Within PBEsol ΔSCF on r²SCAN+rVV10 geometries, a surface Zr atom (bonded to 6 O, and to O of the adsorbate; 1.8 Å below the adsorbate-free surface's top heavy atom) beside reacted MeSO3H (split into CH3O3S (on Zr) and H (on O)) on ZrO₂(1̄11) (monoclinic, hydroxylated, bridging OH at 4.5 nm⁻²) (coverage 0.75 per nm²) (remark: its lab check passed, but had no case like this; other products may be lower; less sure for a transition metal in a compound) is found to have a core-level Zr 3d5/2 binding-energy shift (relative to the substrate's own line) of 0.16 eV.